formula	space group	method	lowest q = 0 optical phonon frequency ν$_{opt}$ (minus sign if imaginary) [cm^-1]
ScCr$_2$Ga$_4$	I4/mmm	MACE-MPA-0 (machine-learned potential)	92.26
ScAu$_8$Ga$_2$	P$\bar{1}$	GGA-PBEsol	42.66
InMnGaF$_6$	P312	PET-OMat-S (machine-learned potential)	54.34
V$_4$C$_2$PS	P$\bar{6}$m2	PET-OMAD-S (machine-learned potential)	146.8
Sc$_2$Hf$_3$N$_4$	P$\bar{3}$m1	GGA-PBEsol	64.84
CdHg2S3	Cmc21	Stillinger-Weber (force field)	63.69
TiNb$_2$Ge$_6$	C222	GGA-PBEsol	97.87
VPd	P4/mmm	MEAM (force field)	196.1
CoNi$_2$	Immm	GGA-PBEsol	190.1
LaBiO$_4$	C2/c	GGA-PBEsol	91.69
In2CrTeO8	Cmmm	GGA-PBEsol	89.30
ZnVO3	P-1	GGA-PBEsol	84.45
In2Ga2AlN5	C2	PET-OMat-S (machine-learned potential)	138.1
Sc$_4$ZrN$_5$	Immm	PET-MAD-S 1.6 (machine-learned potential)	158.3
NbWS$_2$Se$_2$	C2/m	rVV10	17.54
Cd$_2$ZnS$_2$Te	P3m1	Stillinger-Weber (force field)	61.76